Computed values

ordered In0.5Ga0.5As, lattice In atom given an initial recoil energy, CuAu-ordered zinc blende, PKA bonded to 4 As, 144-atom supercell, 0 K, recoil ≈3° off [100], 56° from the nearest bond direction, impact parameter 1.9 Å to the As atom 4.5 Å ahead, single trajectory at E_PKA = 18.8 eV by r2SCAN molecular dynamics => number of surviving As vacancies 0.00, number of surviving Ga vacancies 0.00, number of surviving In vacancies 1, number of displaced atoms remaining (interstitial, off-site or antisite) 1, number of atoms relocated to another lattice site of their own species 1, final distance of the primary recoil atom from its original lattice site 5.6 angstrom